crystal; symmetry; system; functional; remark; result; experiment
Ba2MnSe4; Fmmm; -1% uniaxial strain along [100]; GGA-PBEsol; "not the ground state; doubtful: the average over energy may be far from the value at the Fermi level itself, and can even change the other way"; density of states N(E) averaged over approximately EF ± 0.4 eV 0.594 states/eV per atom; -
ZrTiTa₂Nb₄Ge₄; Pmm2, #25; in the ZrTiTa₂V₄Ge₄ lattice; r²SCAN; -; density of states N(E) averaged over approximately EF ± 0.4 eV 0.402 states/eV per atom; -
Mo₂Ta₂S₃Te₅; P3m1, #156; in the Mo₂V₂S₃Te₅ lattice; vdW-DF2; -; "density of states N(E) averaged over approximately EF ± 0.4 eV 0.486 states/eV per atom; spin polarization around the Fermi energy -1.90 %; maximum spin magnetic moment on a single atom 0.232 μB"; -
TaWMo2S8; P3m1; -; LDA; -; density of states N(E) averaged over approximately EF ± 0.4 eV 0.186 states/eV per atom; -
TiTa2NiAl8; Pmm2; -; GGA-PBEsol; -; density of states N(E) averaged over approximately EF ± 0.4 eV 0.491 states/eV per atom; -
URh₂Ga₂; Fmmm, #69; -; GGA-PBEsol; -; "density of states N(E) averaged over approximately EF ± 0.4 eV 1.518 states/eV per atom; maximum spin magnetic moment on a single atom 2.017 μB"; -
FeNi₃; P4/mmm, #123; -; r²SCAN; not the ground state; "density of states N(E) averaged over approximately EF ± 0.4 eV 0.834 states/eV per atom; spin polarization around the Fermi energy -31.23 %; maximum spin magnetic moment on a single atom 3.325 μB"; FeNi3 (phase not stated): ordered moment 2.97 μB (for Fe, ordered alloy, order about 0.9 assumed, neutron diffraction)
Ni₄Sn₃Sb; Cm, #8; -; r²SCAN; -; "density of states N(E) averaged over approximately EF ± 0.4 eV 0.451 states/eV per atom; energy relative to the Pmm2 ordering -1.832 meV per atom"; -